Simulation summary

ordered Ta0.5Nb0.5P in Pmm2 (Pmm2 ordering, 12% unlike pairs) was studied in DFT-PBE, where its energy relative to the Pmm2 order with 25% unlike pairs equals 0.507 meV/atom.